Simulation summary

LaCo2BGe (I4mm); MACE-MPA-0 (machine-learned potential); bulk modulus K: 100 GPa